{"compound": "Ti(cyclo[CCHCHCHCHCH])(C6H6) adsorbed on Si-terminated C54-TiSi2(111) precovered with 15.4 Si per nm²", "system": "A = 1.82 nm²", "method": "r²SCAN+rVV10//rev-vdW-DF2", "remark": "the same calculation in rev-vdW-DF2 missed its lab check on clean surfaces; the surface itself rearranges; the layer rearranges into a lower form than its reference; the layer is metastable", "formation energy with Ti(s), CH4(g) and H2(g) as reference states [eV]": 11.91}
{"compound": "loss of one H atom from adsorbed Ir(CH2CHCH2) to the Ir(111) surface, leaving Ir(CH2CHCH)* and H*", "method": "rev-vdW-DF2", "d_TS(C-H), breaking bond [Å]": 1.45, "modulus of the imaginary harmonic frequency of the transition structure on a rigid slab [cm^-1]": 618, "net Bader charge of the adsorbate at the transition state [e]": 0.10, "change in forward activation energy on including zero-point energy [eV]": -0.14}
{"compound": "low-density a-InGaZnO4 (ρ = 5.24 g/cm³)", "system": "Ga atom (with a share of the trapped electrons; neighbours O at 1.85, 1.91 and 1.93 Å; nearest metal In at 2.60 Å; 2.54 Å from the defect) at interstitial H (charge -1; as a hydroxyl; nearest metals Ga at 2.5 Å, In at 2.6 Å, In at 2.8 Å, In at 2.8 Å and In at 3.1 Å)", "method": "r2SCAN meta-GGA", "remark": "not checked against measurements; a learned potential made the glass; metals trap two of the electrons, and in HSE06 such forms are almost never as stable as charge +1; without the cell's charged background, about 0.2 eV higher per unit of positive charge; with the core hole its sign may differ", "Ga 1s binding energy shift without final-state effects, relative to the Ga average in the defect-free film [eV]": 0.33, "initial-state Ga 1s core-level binding energy shift relative to the same atom in the defect-free structure [eV]": -0.09}
{"compound": "Ti2N", "space_group": "P42/mnm", "system": "interstitial Pt", "method": "optB86b-vdW on r²SCAN geometries", "remark": "not checked against measurements", "dissolution energy of Pt, referenced to bulk Pt [eV]": 3.47}
{"compound": "amorphous multicomponent oxide with In, Ga and Zn cations in a mole ratio of 1:1:2", "system": "O atom (neighbours Ga at 1.79 Å (which has 3 O), Zn at 1.96 Å (4 O), Zn at 2.00 Å (4 O); 2.65 Å from the defect) at an O vacancy (charge +1; the missing O was bonded to 2 Ga and 1 Zn; nearest metals Ga at 1.6 Å, Ga at 2.0 Å, Zn at 2.3 Å, Zn at 3.5 Å and Ga at 3.6 Å)", "method": "LAK on r²SCAN geometries", "remark": "a learned potential made the glass; this form is never the stable one in HSE06", "l = 0 component of the spin population in the atom's PAW augmentation sphere [electrons]": 0.004, "on-site p spin magnetisation within the PAW radius [electrons]": 0.070}
{"compound": "the first transition state in the aqueous cleavage of the Si-O bond of SiF3-OSi(OH)3 (a cluster model of SiO2) by water (helped by NH4⁺)", "system": "3 further explicit waters, etchant at 1 mol/L, associative path; at this point: Si-O forms", "method": "B3LYP-D4/C-PCM", "r(Si–O_leaving) [Å]": 1.591, "imag. freq. (abs. value) [cm^-1]": 143, "interatomic distance r(Si-O) for the developing bond [Å]": 2.253, "∠(forming bond, bond to LG) [degrees]": 82}
{"compound": "Ru(0001) bearing 8.9 terrace F per nm²", "system": "etch step *RuO + *F → RuOF(g) (the Ru is an adatom, and takes F from the terrace), cell area 1.01 nm²", "method": "RPBE//r²SCAN+rVV10", "remark": "not checked against measurements; a structure isn't fully relaxed; its electronic state is in doubt; the open-shell product is less sure", "effective barrier including desorption, defined as the largest rise from any state to a later state [eV]": 3.20}
{"compound": "amorphous In-Ga mixed oxide with a molar In-to-Ga ratio of 2:1", "system": "O atom (neighbours Ga at 1.85 Å (which has 4 O), Ga at 1.86 Å (3 O), In at 2.14 Å (5 O); 3.01 Å from the defect) at an O vacancy (charge +1; the missing O was bonded to 1 In and 2 Ga; nearest metals Ga at 2.1 Å, Ga at 2.5 Å, In at 2.6 Å, In at 3.3 Å and Ga at 3.3 Å)", "method": "HSE06 on r²SCAN geometries", "remark": "not checked against measurements; a learned potential made the glass; it may ionize in a larger cell; this form is never the stable one in HSE06", "one-third of the trace of the ¹⁷O hyperfine tensor [MHz]": -78.2, "principal value of A(¹⁷O) with the smallest magnitude [MHz]": -71.8, "principal ¹⁷O HFCC (middle in magnitude) [MHz]": -72.4, "largest-magnitude principal value of the ¹⁷O hyperfine tensor [MHz]": -90.3}
{"compound": "NiAl", "space_group": "Pm-3m", "system": "randomly placed interstitial O atoms, 2.8 per 100 lattice sites, atoms at rest, averaged over directions", "method": "r²SCAN + Kubo-Greenwood on PBEsol geometries", "remark": "not checked against measurements; not fully relaxed", "ρ_0 [uOhm cm]": 33.9, "ρ_res/c (c = defect concentration) [μΩ cm per % of sites]": 12}
{"compound": "bare (0001)-oriented cobalt surface", "system": "C atom (in C2H5S; bonded to 2 H, C and S) of reacted EtSH (split into C2H5S (on Co) and H (on Co)), surface coverage 1.19 nm⁻²", "method": "PBEsol ΔSCF on r²SCAN+rVV10 geometries", "remark": "its lab check passed, but had no case like this; other products may be lower", "E_B(C 1s) (E_F = 0, calibrated to one experimental line) [eV]": 284.85}
{"compound": "V_O near the interface of orthorhombic Hf0.5Zr0.5O2 with its (100) face on amorphous SiO2", "system": "1.8 Å into the amorphous SiO2 from interface 1, total charge 0, reaction: Si-Si + a free H atom → Si• + H-Si, or a bridge of H", "method": "HSE06 hybrid DFT", "remark": "one path at one site in one model; an end point may not be fully relaxed; may include a change elsewhere in the stack; the path dips below its end; not checked against measurements", "energy of the final state relative to the neutral site alone and a free H atom [eV]": -0.35}
{"compound": "CuAu-I ordered InGaAs2", "space_group": "P-4m2", "system": "interstitial C, an ordered alloy, in the lowest form on its migration path", "method": "HSE06 hybrid DFT", "remark": "a rival form or path lies close; not checked against measurements", "lowest eigenvalue of the elastic dipole tensor in charge state +2, with the Fermi level at the VBM (positive for lattice expansion) [eV]": -1.9, "intermediate principal value of the elastic dipole tensor (positive = expansive) for charge state +2, Fermi level at the VBM [eV]": 7.1, "maximum eigenvalue of the elastic dipole tensor P_ij for q = +2 and E_F = E_VBM (positive = expansive) [eV]": 17.5}
{"compound": "gas-phase dissociative ionization e⁻ + n-C3F7 → C2F5⁺ + CF2 + 2 e⁻", "system": "parent molecule: heptafluoropropyl radical", "method": "ωB97M-V//ωB97X-D3(BJ)", "remark": "not checked against measurements", "thermochemical threshold at 0 K [eV]": 11.36}
{"compound": "bare (111)-oriented copper surface", "system": "ordered monolayer of C6H6O (R-OH → RO* + ½ H2, R = phenyl), grafting density 3.64 molecules/nm², 1 per simulation cell", "method": "BEEF-vdW on rev-vdW-DF2 geometries", "remark": "not checked against measurements", "energy of reaction per attached molecule starting from the unfunctionalised substrate and the gas (negative if downhill) [eV]": -0.11, "Φ_bare [eV]": 4.98}
{"compound": "the gas-phase dissociation WF5(OiPr) → WF5 + OiPr", "method": "B2GP-PLYP-D3(BJ)//ωB97X-D3(BJ)", "remark": "not checked against measurements", "BDE(0 K) [eV]": 4.25}
{"compound": "product complex of the gas-phase ligand exchange Cu(Me-amd) + SiH2Cl2 → CuCl + SiH2ClN(C(CH3)(NCH3))(CH3)", "system": "singlet; Me-amd: N,N'-dimethylacetamidinate", "method": "PBE0-D3(BJ)//ωB97X-D3(BJ)", "remark": "not checked against measurements", "ΔH(298 K) relative to separated reactants [kJ/mol]": -222.1}
{"compound": "gas-phase ligand-exchange reaction NbCl5 + Al(C2H5)3 → Nb(C2H5)Cl4 + Al(C2H5)2Cl", "method": "ωB97X-D3(BJ)", "reacting Nb-Cl bond length in reactant 1 [Å]": 2.30, "BO_Mayer(Nb–Cl) of the reacting bond in reactant 1": 1.13, "Nb partial charge in the first reactant (Hirshfeld scheme) [e]": 0.74, "length of the aluminum–carbon bond that reacts in the second reactant [Å]": 1.96, "Al–C Mayer bond order in the second reactant (reacting bond)": 1.03, "charge on the aluminum centre in the second reactant by Hirshfeld partitioning [e]": 0.57}
{"compound": "C", "space_group": "Fd-3m", "system": "interstitial C next to interstitial H, charge +1", "method": "r2SCAN meta-GGA", "remark": "such values missed their lab check", "initial-state C 1s BE shift vs. pristine bulk (one atom, 0.5 Å from defect center) [eV]": -0.99, "initial-state C 1s BE shift vs. pristine bulk (one atom, 1.5 Å from defect center) [eV]": 1.59, "initial-state C 1s core-level binding-energy shift relative to the perfect crystal, averaged over 2 atoms 1.6 Å from the defect center [eV]": 0.92, "initial-state C 1s core-level binding-energy shift relative to the perfect crystal, averaged over 2 atoms 1.9 Å from the defect center [eV]": 0.88, "initial-state C 1s ΔBE referenced to the defect-free host (1 atom, distance to defect center 2.0 Å, algebraic minimum over 2 nonequivalent sites at that distance) [eV]": 1.08, "initial-state ΔE_B(C 1s) w.r.t. perfect crystal (one atom at r = 2.0 Å from defect center, higher-valued of 2 site types at this r) [eV]": 1.28}
{"compound": "amorphous Si3N4 with surface densities of 4.3 NH2 and 4.3 NH per nm²", "system": "reaction [C2H3O2]* + WF6 → F* + [C2H3O2]WF5 at a full inhibitor layer of acetic acid (bound by AcOH + NH2* → C2H3O2* + NH3; 4.3 per nm²), supercell area of 1.16 nm²", "method": "r²SCAN+rVV10", "remark": "not checked against measurements; its edge-sharing tetrahedra may be unusually reactive; one patch of a glass that a learned potential made; the by-product is still bonded; the slab has a lower form", "energy of the intermediate complex still containing the by-product with respect to the isolated reactants [eV]": 0.83}
{"compound": "TaRhP", "space_group": "Pnma", "system": "structure optimized with r2SCAN, axes chosen so that c > a > b", "method": "HSE06 hybrid DFT", "specific Sharvin conductance, (001) plane [×10¹⁵ S/m²]": 0.449, "specific Sharvin conductance, (100) plane [×10¹⁵ S/m²]": 0.454, "specific Sharvin conductance, (010) plane [×10¹⁵ S/m²]": 0.466, "specific Sharvin conductance, (110) plane [×10¹⁵ S/m²]": 0.453, "specific Sharvin conductance, (101) plane [×10¹⁵ S/m²]": 0.447, "specific Sharvin conductance, (011) plane [×10¹⁵ S/m²]": 0.468}
{"compound": "Si(111) with one F on each top Si atom", "system": "etch step (*Si)SiF3 + *Si-F → *Si + *Si + SiF4(g) (SiF4 leaving, with a neighbour's F; once the site has reacted with 2 F2), cell area 1.15 nm²", "method": "HSE06-D3(BJ)//r²SCAN+rVV10", "remark": "r2SCAN+rVV10 missed its lab check on desorption; an adsorbed atom starts beneath the surface", "reaction energy to the separated products [eV]": -0.17, "desorption energy of the gaseous reaction product [eV]": 0.31}
{"compound": "MgO", "space_group": "Fm-3m", "system": "vacancy of Mg, charge +2, spin 2, about D4h symmetry, nucleus: Mg with 6 O at 2.00 to 2.25 Å, 2.25 Å from the atom with the most spin, mean of 4 alike", "method": "PBEsol on HSE06 geometries", "remark": "HSE06, which gave the structure, may spread the hole too far; not a gapped ground state in this method", "²⁵Mg nuclear quadrupole coupling constant [MHz]": 2.26, "atomic spin population (Voronoi partitioning) [electrons]": 0.005}
{"compound": "hydroxylated anatase TiO2(001), with 4.7 terminal OH per nm²", "system": "etch step HBr(g) → Br (on 1 Ti) + H (on 1 O) (HBr splitting its H-Br bond, starting over Ti and O), 1.28 nm² cell", "method": "transition-state theory on HSE06-D3(BJ)//r²SCAN+rVV10", "remark": "not checked against measurements", "log10 of the reaction rate per free site (s⁻¹) from the gas at 1 Torr and 250 °C": 4.6, "log10 of the reaction rate per free site (s⁻¹) from the gas at 1 Torr and 600 °C": 4.0, "log10 of the kinetic constant in s⁻¹ for the adsorbed molecule passing over the barrier at 25 °C": 10.1, "log10 of the kinetic constant in s⁻¹ for the adsorbed molecule passing over the barrier at 250 °C": 10.9, "log10 of the kinetic constant in s⁻¹ for the adsorbed molecule passing over the barrier at 600 °C": 11.4}
{"compound": "monoclinic ZrO2", "space_group": "P21/c", "system": "N migration by the vacancy mechanism, path: the lowest for long-range travel along one line, on O's site, paired with a vacancy of O, charge -1", "method": "r2SCAN meta-GGA", "remark": "a rival form or path lies close; not checked against measurements", "activation energy for migration under hydrostatic strain, volume change -1.5% [eV]": 2.676, "activation energy for migration under hydrostatic strain, volume change +1.5% [eV]": 2.754, "migration barrier E_m (ε_biaxial = -2%, (001) plane) [eV]": 2.702, "migration barrier E_m (ε_biaxial = +2%, (001) plane) [eV]": 2.697, "hopping barrier at ε = -1% under uniaxial stress σ ∥ [100] [eV]": 2.688, "hopping barrier at ε = +1% under uniaxial stress σ ∥ [100] [eV]": 2.726}